bare Co(0001), ordered monolayer of the thiol C11H24S (R-SH → RS* + ½ H2, R = undecyl), 5.44 molecules per nm², 2 per cell by rev-vdW-DF2 (remark: this kind of calculation missed its lab check; such tilts were far too large) -> mean tilt of the tails from the surface normal 23.5 degrees
clean monoclinic HfO2(-111), ordered monolayer of the thiol C11H25NS (R-SH → RS* + H*, R = 11-aminoundecyl, H* on a surface anion), coverage 4.58 molecules nm⁻², 2 per surface cell by rev-vdW-DF2 (remark: this kind of calculation missed its lab check; such tilts were far too large; protons moved, so the layer isn't quite the equation's product) -> mean tilt of the tails from the surface normal 41.5 degrees
bare Ru(0001), ordered monolayer of the thiol C11H24S (R-SH → RS* + ½ H2, R = undecyl), 4.54 molecules per nm², 2 per cell by rev-vdW-DF2 (remark: this kind of calculation missed its lab check; such tilts were far too large) -> mean tilt of the tails from the surface normal 40.5 degrees
clean Cu2O(111), ordered monolayer of the phosphonic acid C11H25O4P (R-PO(OH)2 → RPO3H* + H*, R = 11-hydroxyundecyl, H* on a surface anion), coverage 4.84 molecules nm⁻², 3 per surface cell by rev-vdW-DF2 (remark: this kind of calculation missed its lab check; such tilts were far too large; a non-stoichiometric surface may be more stable; not every molecule is bonded to the surface; protons moved, so the layer isn't quite the equation's product; includes a rearrangement of the surface) -> mean tilt of the tails from the surface normal 28 degrees
clean anatase TiO2(101) surface, ordered monolayer of the carboxylic acid C13H10O2 (R-COOH → RCOO* + H*, R = biphenyl-4-yl, H* on a surface anion), coverage 5.17 molecules nm⁻², 2 per surface cell by rev-vdW-DF2 (remark: this kind of calculation missed its lab check; such tilts were far too large; protons moved, so the layer isn't quite the equation's product) -> mean tilt of the tails from the surface normal 12 degrees
bare Cu(111) surface, ordered monolayer of the phosphonic acid C6H2F5O3P (R-PO(OH)2 → RPO3H* + ½ H2, R = pentafluorophenyl), coverage 3.64 molecules nm⁻², 2 per surface cell by rev-vdW-DF2 (remark: this kind of calculation missed its lab check; such tilts were far too large) -> mean tilt of the tails from the surface normal 28 degrees
bare Ir(111) surface, ordered monolayer of the thiol C12H26S (R-SH → RS* + ½ H2, R = dodecyl), coverage 4.49 molecules nm⁻², 2 per surface cell by rev-vdW-DF2 (remark: this kind of calculation missed its lab check; such tilts were far too large) -> mean tilt of the tails from the surface normal 38 degrees
bare Mo(110) surface, ordered monolayer of the phosphonic acid C12H11O3P (R-PO(OH)2 → RPO3H* + ½ H2, R = biphenyl-4-yl), coverage 4.09 molecules nm⁻², 2 per surface cell by rev-vdW-DF2 (remark: this kind of calculation missed its lab check; such tilts were far too large) -> mean tilt of the tails from the surface normal 12.5 degrees
(0001)-oriented α-Al2O3 with a hydroxylated surface (15.3 bridging OH sites/nm²), ordered monolayer of the aminosilane C10H17NSi (O-H* + R-SiMe2(NMe2) → O-SiMe2R* + HNMe2, R = phenyl), coverage 3.41 molecules nm⁻², 2 per surface cell by rev-vdW-DF2 (remark: this kind of calculation missed its lab check; such tilts were far too large; includes a rearrangement of the surface) -> mean tilt of the tails from the surface normal 27 degrees
clean TiN(100), ordered monolayer of the thiol C11H24S (R-SH → RS* + ½ H2, R = undecyl), coverage 3.2 molecules nm⁻², 2 per surface cell by rev-vdW-DF2 (remark: this kind of calculation missed its lab check; such tilts were far too large) -> mean tilt of the tails from the surface normal 55 degrees
bare Ta(110) surface, ordered monolayer of the phosphonic acid C6H7O3P (R-PO(OH)2 → RPO3H* + ½ H2, R = phenyl), coverage 4.35 molecules nm⁻², 2 per surface cell by rev-vdW-DF2 (remark: this kind of calculation missed its lab check; such tilts were far too large) -> mean tilt of the tails from the surface normal 16.5 degrees
clean monoclinic WO3(001), ordered monolayer of the thiol C8H18S (R-SH → RS* + H*, R = octyl, H* on a surface anion), coverage 3.69 molecules nm⁻², 2 per surface cell by rev-vdW-DF2 (remark: this kind of calculation missed its lab check; such tilts were far too large; protons moved, so the layer isn't quite the equation's product) -> mean tilt of the tails from the surface normal 49 degrees
H-passivated Si(100)-2×1 surface with H–Si–Si–H dimers, ordered monolayer of the alkyne C10H18 (Si-H* + R-C≡CH → Si-CH=CHR*, R = octyl), coverage 3.38 molecules nm⁻², 2 per surface cell by rev-vdW-DF2 (remark: this kind of calculation missed its lab check; such tilts were far too large) -> mean tilt of the tails from the surface normal 54.5 degrees
clean monoclinic ZrO2(-111), ordered monolayer of the thiol C6H6S (R-SH → RS* + H*, R = phenyl, H* on a surface anion), coverage 4.51 molecules nm⁻², 2 per surface cell by rev-vdW-DF2 (remark: this kind of calculation missed its lab check; such tilts were far too large; protons moved, so the layer isn't quite the equation's product) -> mean tilt of the tails from the surface normal 44 degrees
bare Ag(111) surface, ordered monolayer of the thiol C18H38S (R-SH → RS* + ½ H2, R = octadecyl), coverage 5.56 molecules nm⁻², 2 per surface cell by rev-vdW-DF2 (remark: this kind of calculation missed its lab check; without the metal adatoms that real thiolates bind; such tilts were far too large) -> mean tilt of the tails from the surface normal 16.5 degrees
bare Au(111) surface, ordered monolayer of the thiol C12H10S (R-SH → RS* + ½ H2, R = biphenyl-4-yl), coverage 4.58 molecules nm⁻², 2 per surface cell by rev-vdW-DF2 (remark: this kind of calculation missed its lab check; without the metal adatoms that real thiolates bind; such tilts were far too large; without the herringbone reconstruction) -> mean tilt of the tails from the surface normal 28 degrees
bare Ni(111) surface, ordered monolayer of the thiol C4H10S (R-SH → RS* + ½ H2, R = butyl), coverage 5.5 molecules nm⁻², 2 per surface cell by rev-vdW-DF2 (remark: this kind of calculation missed its lab check; such tilts were far too large) -> mean tilt of the tails from the surface normal 22 degrees
bare rutile SnO2(110), ordered monolayer of the phosphonic acid C18H39O3P (R-PO(OH)2 → RPO3H* + H*, R = octadecyl, H* on a surface anion), coverage 4.66 molecules nm⁻², 2 per surface cell by rev-vdW-DF2 (remark: this kind of calculation missed its lab check; sensitive to the slab's thickness; such tilts were far too large; not every molecule is bonded to the surface; protons moved, so the layer isn't quite the equation's product) -> mean tilt of the tails from the surface normal 37.5 degrees
α-SiO2(0001) (quartz) bearing 9.7 geminal Si-OH groups per nm², ordered monolayer of the aminosilane C10H17NSi (O-H* + R-SiMe2(NMe2) → O-SiMe2R* + HNMe2, R = phenyl), coverage 2.44 molecules nm⁻², 2 per surface cell by rev-vdW-DF2 (remark: this kind of calculation missed its lab check; such tilts were far too large) -> mean tilt of the tails from the surface normal 51.5 degrees